First-principles data

At the rev-vdW-DF2 level, an atomically thin sheet of orthorhombic SnGePCl (#31) (2 ML) shows a mean nearest-neighbour distance of 2.525 Å, a thickness between the outermost atoms of 18.96 Å and a mean layer spacing of 10.56 Å. According to r2SCAN+rVV10, Sn-site Sb in hexagonal SnMoS4 (#187) (on 1 of 4 sublattice sites) (remark: doubtful: it includes the strain energy of another functional's geometry) has a ΔE_sub of 1.0 eV. According to PBE, a neutral Sn-on-Se antisite in TiSnS3Se (Ima2) (24-atom cell) has a mean outward NN displacement Δr around the defect of 0.275 Å and a largest displacement of a host atom of 0.497 Å. According to r2SCAN, rhombohedral AlInO3 (#161) has an effective mass of electrons of 0.31 mₑ. At the rev-vdW-DF2 level, an atomically thin sheet of trigonal Ga2FeS4 (2 ML) shows a mean nearest-neighbour distance of 2.288 Å, a thickness between the outermost atoms of 21.35 Å and a mean layer spacing of 12.25 Å. At the r2SCAN level, body-centered cubic Mo (110) (15.7 Å thick) (remark: doubtful: it includes the strain energy of another functional's geometry) shows a surface energy of 3.1 J m-2. Measurements on Mo (Im-3m) find a mean surface energy of 1.96 J/m² (solid at melting point). At the PBE level, marcasite-type RuAs2 (010) (#58) (12.3 Å thick) (remark: doubtful: it includes the strain energy of another functional's geometry) shows a surface energy of 1.3 J m-2. According to PBE0, orthorhombic GaInAsP (#25) has a calculated largest spacing between adjacent energy levels near the Fermi level of 1.829 eV and a calculated E_LUMO − E_HOMO of 1.829 eV. At the PBEsol level, the (100) surface of ZrSiTe (P4/nmm) (9.3 Å film) shows a work function of 4.4 eV. At the PBE level, the (010) surface of Ge3SSeTe (Cm) (8.0 Å film) shows an E_vac − E_VBM of 4.9 eV. According to PBE, tetragonal MnNbN (#109) has a mean density of states in a window of roughly ±0.2 eV centred on EF of 0.672 states/eV per atom, a DOS spin polarization near EF of 22.44 % and a highest spin moment of any atom of 2.022 μ_B. At the LAK level, a neutral As antisite on the Ga site in orthorhombic GaIn3PAs3 (#25) (pure-element reservoirs, 32-atom supercell) (remark: doubtful: it includes the strain energy of another functional's geometry) shows a defect formation enthalpy ΔHf of 2.4 eV. According to PBEsol, orthorhombic ZnThLa (#46) has a heat of formation of -0.1 eV/atom. At the MACE-MPA-0 (machine-learned potential) level, Ge-site Al in monoclinic GeSi5 (#10) (on 1 of 4 sublattice sites) shows a ΔE_sub of 0.4 eV. According to r2SCAN, the (001) surface of IrCoGeSi (P21) (9.4 Å film) has a work function of 4.7 eV. According to PBE, tetragonal K2Cs3Cl5 (110) (#123) (5.7 Å thick) has a conduction band minimum below the vacuum level of 1.2 eV.